Computed values

Calculations on gaseous V(vinyl)4 (name: tetravinylvanadium) with ωB97X-D3(BJ) yield a net Hirshfeld charge on the V atom of 0.42 e, a Hirshfeld charge on each vinyl ligand of -0.11 e, a Hirshfeld spin population ρ_spin(V) of 1.01 and a Hirshfeld spin population on each vinyl ligand of 0.00. Calculations on gaseous V(NtBu)I3⁻ (doublet, anion of: (tert-butylimido)triiodovanadium) with ωB97X-D3(BJ) yield a net Hirshfeld charge on the V atom of 0.18 e, a total Hirshfeld charge of the NC(CH₃)₃ imido fragment of -0.23 e, a q_Hirshfeld per I atom of -0.32 e, a Hirshfeld spin population ρ_spin(V) of 1.09, a Hirshfeld spin population of the tert-butylimido group of -0.19 and an unpaired spin population on each iodine from Hirshfeld analysis of 0.03.